Compound	Symmetry	System	Functional	Electron effective mass m* [m_0]
Ag₂BrI	C2/m	-	PBE+D3(BJ)	0.18
HfSn₃O₈	Cmmm	at 3 GPa	SCAN	0.23